We ran r²SCAN on a B11 TiAg(100) slab (P4/nmm) (8.6-Å-thick slab) (remark: doubtful: it includes the strain energy of another functional's geometry) and found that its surface energy is 1.8 J/m².